Relaxed structures from a DFT study of the reaction OH* + AcOH → OAc* + H2O (surface group's replacement) on hydroxylated rutile SnO2(110), with 4.7 terminal OH and 4.7 bridging OH per nm²

They can include metastable forms and reference structures, such as a clean host or a free molecule. Learned potentials proposed many of the starting structures, and made any amorphous part.

A slab (C2H26O109Sn48), relaxed in r2SCAN+rVV10 with the first 90 atoms held:
185
Lattice="11.7086 0 0 4.0184 10.9974 0 0 0 32.5" pbc="T T F"
H 0.828 0.143 6.004
H 3.453 1.976 6.006
H 6.062 3.806 6
H 8.692 5.643 6.003
H 11.317 7.475 6.007
H 13.927 9.304 6.001
O 2.922 1.295 6.444
O 5.537 3.125 6.444
O 8.164 4.962 6.444
O 10.786 6.794 6.445
O 13.402 8.622 6.445
O 4.319 10.459 6.444
H 6.565 1.755 6.693
H 9.187 3.588 6.692
H 11.807 5.422 6.694
H 2.718 7.256 6.695
H 5.341 9.089 6.694
H 7.963 10.921 6.693
O 7.095 1.01 7.107
O 9.716 2.843 7.107
O 12.337 4.676 7.109
O 3.249 6.51 7.108
O 5.871 8.343 7.108
O 8.492 10.176 7.108
O 9.669 0.12 8.24
O 12.29 1.953 8.241
O 3.202 3.786 8.242
O 5.824 5.619 8.24
O 8.445 7.452 8.241
O 11.066 9.284 8.242
Sn 2.659 1.777 8.392
Sn 5.279 3.61 8.392
Sn 7.901 5.443 8.391
Sn 10.522 7.275 8.392
Sn 13.143 9.109 8.392
Sn 4.056 10.942 8.392
Sn 8.5 1.793 8.464
Sn 11.122 3.626 8.466
Sn 2.034 5.459 8.466
Sn 4.655 7.292 8.465
Sn 7.277 9.125 8.466
Sn 9.898 10.958 8.466
O 4.719 1.633 8.638
O 7.339 3.466 8.635
O 9.961 5.299 8.638
O 12.582 7.132 8.639
O 3.494 8.965 8.635
O 6.116 10.798 8.637
O 7.262 0.776 9.745
O 9.883 2.609 9.745
O 12.504 4.442 9.746
O 3.417 6.274 9.745
O 6.038 8.107 9.745
O 8.659 9.94 9.746
O 11.658 0.071 10.449
O 2.571 1.904 10.45
O 5.192 3.738 10.449
O 7.813 5.571 10.449
O 10.434 7.403 10.45
O 13.055 9.236 10.45
Sn 1.314 0.911 11.747
O 5.114 1.058 11.712
Sn 3.936 2.744 11.747
O 7.735 2.891 11.712
Sn 6.556 4.577 11.747
O 10.356 4.724 11.713
Sn 9.178 6.41 11.747
O 12.977 6.557 11.713
Sn 11.799 8.243 11.747
O 3.89 8.39 11.713
Sn 14.42 10.076 11.748
O 6.511 10.223 11.714
Sn 7.173 0.905 11.802
Sn 9.794 2.737 11.802
Sn 12.415 4.57 11.802
Sn 3.328 6.403 11.802
Sn 5.949 8.236 11.802
Sn 8.57 10.069 11.803
O 9.226 0.759 11.857
O 11.847 2.592 11.857
O 2.76 4.425 11.858
O 5.381 6.258 11.858
O 8.002 8.091 11.858
O 10.623 9.924 11.857
O 2.657 1.782 13.054
O 5.278 3.615 13.054
O 7.899 5.448 13.054
O 10.52 7.281 13.055
O 13.141 9.114 13.055
O 4.054 10.947 13.054
O 7.122 0.974 13.848
O 9.743 2.809 13.846
O 12.367 4.642 13.848
O 3.276 6.473 13.849
O 5.898 8.309 13.847
O 8.522 10.141 13.849
O 9.645 0.165 15.046
O 12.261 1.995 15.045
O 3.175 3.833 15.047
O 5.797 5.664 15.043
O 8.416 7.496 15.041
O 11.039 9.329 15.05
Sn 11.695 0.019 15.104
Sn 2.606 1.853 15.099
Sn 5.228 3.685 15.098
Sn 7.85 5.519 15.099
Sn 4.62 7.342 15.15
Sn 10.47 7.351 15.1
Sn 13.093 9.184 15.1
Sn 5.843 0.013 15.163
O 4.665 1.699 15.184
Sn 8.467 1.846 15.153
O 7.288 3.533 15.191
Sn 11.087 3.678 15.15
O 9.908 5.364 15.19
Sn 13.709 5.514 15.163
O 12.528 7.198 15.188
O 3.445 9.03 15.194
Sn 7.243 9.178 15.151
O 6.063 10.862 15.193
O 7.219 0.847 16.448
O 12.451 4.51 16.448
O 5.984 8.181 16.446
O 9.834 2.682 16.451
O 3.365 6.366 16.462
O 8.599 10.013 16.458
O 11.61 0.138 17.171
O 2.517 1.975 17.152
O 5.138 3.818 17.151
O 7.759 5.653 17.157
O 10.375 7.477 17.155
O 13.02 9.302 17.155
O 5.066 1.13 18.212
O 12.917 6.616 18.233
O 7.688 2.954 18.255
O 10.305 4.785 18.269
O 3.863 8.462 18.332
O 6.447 10.272 18.288
Sn 1.288 0.964 18.441
Sn 3.904 2.792 18.433
Sn 6.524 4.621 18.426
Sn 9.146 6.459 18.44
Sn 11.765 8.291 18.43
Sn 14.381 10.125 18.446
Sn 7.118 0.978 18.504
Sn 9.744 2.808 18.51
Sn 12.365 4.642 18.501
Sn 3.273 6.477 18.528
Sn 5.909 8.294 18.493
Sn 8.521 10.152 18.522
O 2.732 4.463 18.645
O 10.601 9.965 18.639
O 9.197 0.801 18.665
O 11.822 2.634 18.663
O 5.354 6.297 18.663
O 7.973 8.133 18.675
O 2.7 1.731 19.788
O 5.313 3.578 19.789
O 7.923 5.409 19.794
O 10.547 7.248 19.791
O 13.171 9.065 19.791
O 4.061 10.945 19.813
H 3.253 0.98 20.196
H 5.845 2.824 20.195
H 8.454 4.662 20.209
H 11.074 6.509 20.214
H 13.69 8.301 20.203
H 4.549 10.251 20.304
O 6.826 1.455 20.446
O 8.326 10.731 20.432
O 9.475 3.295 20.456
O 12.127 5.136 20.451
O 2.886 6.895 20.461
O 5.646 8.65 20.497
H 6.228 0.798 20.837
H 13.969 6.233 20.797
H 8.958 2.61 20.904
H 11.629 4.451 20.918
H 7.975 10.011 21.016
H 5.92 6.109 21.499
C 6.345 8.175 21.531
O 7.361 8.717 21.93
C 5.769 6.955 22.175
H 4.691 7.063 22.287
H 6.262 6.755 23.122

A slab (C2H26O109Sn48), relaxed in r2SCAN+rVV10 with the first 90 atoms held:
185
Lattice="11.7086 0 0 4.0184 10.9974 0 0 0 32.5" pbc="T T F"
H 0.828 0.143 6.003
H 3.453 1.976 6.006
H 6.062 3.806 6
H 8.692 5.643 6.003
H 11.317 7.475 6.007
H 13.927 9.304 6.001
O 2.922 1.295 6.444
O 5.537 3.125 6.444
O 8.164 4.962 6.444
O 10.786 6.794 6.445
O 13.402 8.622 6.445
O 4.319 10.459 6.444
H 6.565 1.755 6.693
H 9.187 3.588 6.692
H 11.807 5.422 6.694
H 2.718 7.256 6.695
H 5.341 9.089 6.694
H 7.963 10.921 6.693
O 7.095 1.01 7.107
O 9.716 2.843 7.107
O 12.337 4.676 7.109
O 3.249 6.51 7.108
O 5.871 8.343 7.108
O 8.492 10.176 7.108
O 9.669 0.12 8.24
O 12.29 1.953 8.241
O 3.202 3.786 8.242
O 5.824 5.618 8.24
O 8.445 7.452 8.241
O 11.066 9.284 8.242
Sn 2.659 1.777 8.392
Sn 5.279 3.61 8.392
Sn 7.901 5.443 8.391
Sn 10.522 7.275 8.392
Sn 13.143 9.109 8.392
Sn 4.056 10.942 8.392
Sn 8.5 1.793 8.464
Sn 11.122 3.626 8.466
Sn 2.034 5.459 8.466
Sn 4.655 7.292 8.465
Sn 7.277 9.125 8.466
Sn 9.898 10.958 8.466
O 4.719 1.633 8.638
O 7.339 3.466 8.635
O 9.961 5.299 8.638
O 12.582 7.132 8.638
O 3.494 8.965 8.635
O 6.116 10.798 8.637
O 7.262 0.776 9.745
O 9.883 2.609 9.745
O 12.504 4.442 9.746
O 3.417 6.274 9.746
O 6.038 8.107 9.745
O 8.659 9.94 9.746
O 11.658 0.071 10.449
O 5.192 3.738 10.449
O 7.813 5.57 10.449
O 2.571 1.904 10.45
O 10.434 7.403 10.45
O 13.056 9.236 10.45
Sn 1.314 0.911 11.747
O 5.114 1.058 11.712
Sn 3.936 2.744 11.747
O 7.735 2.891 11.712
Sn 6.556 4.577 11.747
O 10.356 4.724 11.713
Sn 9.178 6.41 11.747
O 12.977 6.557 11.713
Sn 11.799 8.243 11.747
O 3.89 8.39 11.713
Sn 14.42 10.076 11.748
O 6.511 10.223 11.714
Sn 7.173 0.904 11.802
Sn 9.794 2.737 11.802
Sn 12.415 4.57 11.802
Sn 3.328 6.403 11.802
Sn 5.949 8.236 11.802
Sn 8.57 10.069 11.802
O 9.226 0.759 11.857
O 11.847 2.592 11.857
O 2.76 4.425 11.858
O 5.381 6.258 11.858
O 8.002 8.091 11.858
O 10.623 9.924 11.857
O 2.657 1.782 13.054
O 5.278 3.615 13.054
O 7.899 5.448 13.054
O 10.52 7.28 13.054
O 13.141 9.114 13.054
O 4.054 10.947 13.054
O 7.124 0.972 13.846
O 9.745 2.806 13.845
O 12.37 4.641 13.846
O 5.901 8.302 13.848
O 8.524 10.134 13.848
O 3.282 6.468 13.85
O 9.643 0.162 15.048
O 12.264 1.995 15.047
O 8.418 7.495 15.05
Sn 11.697 0.016 15.102
Sn 2.607 1.85 15.103
Sn 5.23 3.682 15.099
Sn 11.089 3.677 15.149
O 3.176 3.83 15.06
Sn 7.852 5.515 15.099
O 5.797 5.662 15.051
Sn 10.473 7.349 15.099
Sn 13.096 9.182 15.102
O 11.041 9.329 15.058
Sn 5.843 0.012 15.154
O 4.665 1.697 15.182
Sn 8.467 1.843 15.153
O 7.289 3.53 15.183
O 9.91 5.363 15.184
Sn 13.711 5.515 15.16
O 12.531 7.198 15.181
Sn 4.623 7.342 15.155
O 3.446 9.027 15.186
Sn 7.242 9.175 15.151
O 6.066 10.86 15.185
O 7.203 0.855 16.446
O 9.833 2.683 16.447
O 12.452 4.518 16.443
O 3.358 6.38 16.465
O 5.975 8.199 16.457
O 8.59 10.027 16.454
O 11.628 0.113 17.155
O 2.526 1.941 17.164
O 5.148 3.793 17.153
O 7.766 5.638 17.152
O 10.395 7.467 17.152
O 13.043 9.285 17.163
O 5.059 1.111 18.265
O 7.689 2.951 18.263
O 10.309 4.778 18.263
O 12.929 6.613 18.253
Sn 3.903 2.785 18.432
Sn 6.529 4.615 18.431
Sn 9.155 6.446 18.428
Sn 11.776 8.285 18.432
O 3.885 8.461 18.42
O 6.451 10.256 18.376
Sn 1.274 0.951 18.455
Sn 7.12 0.976 18.504
Sn 9.752 2.797 18.505
Sn 12.368 4.639 18.497
Sn 3.281 6.466 18.531
Sn 5.925 8.275 18.515
Sn 8.532 10.131 18.511
Sn 14.391 10.133 18.457
O 9.182 0.799 18.629
O 11.83 2.643 18.631
O 2.734 4.452 18.636
O 5.355 6.281 18.617
O 7.996 8.124 18.621
O 10.609 9.959 18.633
O 11.685 0.036 19.769
O 2.689 1.743 19.805
O 5.309 3.569 19.791
O 7.935 5.402 19.789
O 10.552 7.24 19.791
O 13.167 9.07 19.801
H 3.213 1.011 20.231
H 5.84 2.822 20.202
H 8.464 4.656 20.2
H 11.082 6.497 20.207
H 13.69 8.333 20.234
O 6.853 1.449 20.453
O 9.498 3.281 20.453
O 12.119 5.12 20.451
O 2.946 6.851 20.477
H 4.295 10.399 20.543
O 8.354 10.612 20.47
O 6.047 8.252 20.576
H 2.328 6.188 20.823
H 6.3 0.772 20.872
H 8.983 2.596 20.901
H 11.6 4.435 20.897
H 7.948 9.885 20.958
C 5.252 8.509 21.57
O 4.477 9.47 21.626
H 4.86 6.626 22.392
C 5.356 7.545 22.71
H 6.399 7.305 22.91
H 4.863 7.938 23.595

A slab (C2H26O109Sn48), relaxed in r2SCAN+rVV10 with the first 90 atoms held:
185
Lattice="11.7086 0 0 4.0184 10.9974 0 0 0 32.5" pbc="T T F"
H 0.828 0.143 6.004
H 3.453 1.976 6.006
H 6.062 3.806 6
H 8.692 5.643 6.003
H 11.317 7.475 6.007
H 13.927 9.304 6.001
O 2.922 1.295 6.444
O 5.537 3.125 6.444
O 8.164 4.962 6.444
O 10.786 6.794 6.445
O 13.402 8.622 6.445
O 4.319 10.459 6.444
H 6.565 1.755 6.693
H 9.187 3.588 6.692
H 11.807 5.422 6.694
H 2.718 7.256 6.695
H 5.341 9.089 6.694
H 7.963 10.921 6.693
O 7.095 1.01 7.107
O 9.716 2.843 7.107
O 12.337 4.676 7.109
O 3.249 6.51 7.108
O 5.871 8.343 7.108
O 8.492 10.176 7.108
O 9.669 0.12 8.24
O 12.29 1.953 8.241
O 3.202 3.786 8.242
O 5.824 5.619 8.24
O 8.445 7.452 8.241
O 11.066 9.284 8.242
Sn 2.659 1.777 8.392
Sn 5.279 3.61 8.392
Sn 7.901 5.443 8.391
Sn 10.522 7.275 8.392
Sn 13.143 9.109 8.392
Sn 4.056 10.942 8.392
Sn 8.5 1.793 8.464
Sn 11.122 3.626 8.466
Sn 2.034 5.459 8.466
Sn 4.655 7.292 8.465
Sn 7.277 9.125 8.466
Sn 9.898 10.958 8.466
O 4.719 1.633 8.638
O 7.339 3.466 8.635
O 9.961 5.299 8.638
O 12.582 7.132 8.639
O 3.494 8.965 8.635
O 6.116 10.798 8.637
O 7.262 0.776 9.745
O 9.883 2.609 9.745
O 12.504 4.442 9.746
O 3.417 6.274 9.745
O 6.038 8.107 9.745
O 8.659 9.94 9.746
O 11.658 0.071 10.449
O 2.571 1.904 10.45
O 5.192 3.738 10.449
O 7.813 5.571 10.449
O 10.434 7.403 10.45
O 13.055 9.236 10.45
Sn 1.314 0.911 11.747
O 5.114 1.058 11.712
Sn 3.936 2.744 11.747
O 7.735 2.891 11.712
Sn 6.556 4.577 11.747
O 10.356 4.724 11.713
Sn 9.178 6.41 11.747
O 12.977 6.557 11.713
Sn 11.799 8.243 11.747
O 3.89 8.39 11.713
Sn 14.42 10.076 11.748
O 6.511 10.223 11.714
Sn 7.173 0.905 11.802
Sn 9.794 2.737 11.802
Sn 12.415 4.57 11.802
Sn 3.328 6.403 11.802
Sn 5.949 8.236 11.802
Sn 8.57 10.069 11.803
O 9.226 0.759 11.857
O 11.847 2.592 11.857
O 2.76 4.425 11.858
O 5.381 6.258 11.858
O 8.002 8.091 11.858
O 10.623 9.924 11.857
O 2.657 1.782 13.054
O 5.278 3.615 13.054
O 7.899 5.448 13.054
O 10.52 7.281 13.055
O 13.141 9.114 13.055
O 4.054 10.947 13.054
O 7.123 0.973 13.846
O 9.744 2.806 13.846
O 12.37 4.641 13.847
O 5.901 8.302 13.848
O 8.524 10.135 13.848
O 3.282 6.469 13.85
O 9.643 0.163 15.049
O 12.264 1.995 15.047
Sn 11.697 0.016 15.102
Sn 2.606 1.85 15.103
Sn 5.23 3.682 15.099
Sn 11.089 3.677 15.149
O 3.175 3.831 15.06
Sn 7.851 5.515 15.099
O 5.797 5.662 15.052
Sn 10.473 7.35 15.099
O 8.417 7.496 15.05
Sn 13.096 9.183 15.103
O 11.041 9.33 15.059
Sn 5.843 0.012 15.155
O 4.664 1.697 15.182
Sn 8.466 1.844 15.153
O 7.289 3.53 15.184
O 9.91 5.363 15.185
Sn 13.711 5.516 15.16
O 12.531 7.198 15.182
Sn 4.622 7.342 15.155
O 3.446 9.027 15.187
Sn 7.242 9.175 15.151
O 6.066 10.86 15.186
O 7.203 0.856 16.447
O 9.832 2.684 16.447
O 12.451 4.519 16.443
O 3.356 6.381 16.466
O 5.974 8.2 16.457
O 8.589 10.027 16.455
O 11.627 0.113 17.155
O 2.526 1.941 17.164
O 5.148 3.792 17.153
O 7.766 5.638 17.153
O 10.394 7.467 17.152
O 13.042 9.286 17.163
O 5.058 1.111 18.264
O 7.689 2.952 18.265
O 10.308 4.779 18.263
O 12.928 6.614 18.253
Sn 3.902 2.785 18.432
Sn 6.528 4.615 18.432
Sn 9.154 6.447 18.428
Sn 11.775 8.286 18.432
O 3.883 8.46 18.421
O 6.45 10.256 18.379
Sn 1.273 0.952 18.455
Sn 7.119 0.977 18.504
Sn 9.752 2.798 18.505
Sn 12.368 4.64 18.497
Sn 3.281 6.467 18.533
Sn 5.923 8.276 18.513
Sn 8.531 10.132 18.512
Sn 14.391 10.134 18.458
O 9.181 0.799 18.63
O 11.83 2.643 18.631
O 2.733 4.453 18.635
O 5.354 6.281 18.611
O 7.995 8.125 18.622
O 10.608 9.959 18.634
O 11.685 0.035 19.768
O 2.689 1.745 19.805
O 5.307 3.57 19.791
O 7.934 5.403 19.79
O 10.552 7.24 19.791
O 13.165 9.071 19.802
H 3.213 1.012 20.231
H 5.838 2.823 20.204
H 8.464 4.657 20.2
H 11.081 6.497 20.206
H 13.686 8.335 20.235
O 6.849 1.449 20.454
O 9.503 3.283 20.454
O 12.12 5.119 20.451
O 2.943 6.848 20.48
H 4.301 10.401 20.544
O 8.353 10.619 20.469
O 6.042 8.234 20.575
H 2.322 6.184 20.818
H 6.294 0.773 20.87
H 8.995 2.595 20.907
H 11.601 4.433 20.896
H 7.954 9.892 20.962
C 5.272 8.52 21.578
O 4.508 9.492 21.632
H 4.636 6.788 22.544
C 5.369 7.575 22.734
H 6.354 7.116 22.785
H 5.11 8.078 23.663
